With DFT-PBEsol, we obtain for Cs3RbS2 (space group P-4m2) a directionally averaged long-wavelength refractive index of 1.887.
With DFT-PBEsol, we obtain for KBiF4 (space group P4/mmm) an electron band mass of 0.52 m_0.
With DFT-r2SCAN, we obtain for LiBaSb (space group P4/nmm) a calculated direct band gap of 0.584 eV.
With DFT (LDA), we obtain for KLiBe2Sb2 (space group P-3m1) (on the lattice of KLiBe2As2) a DOS within ~0.2 eV of EF of 0.096 states/eV per atom.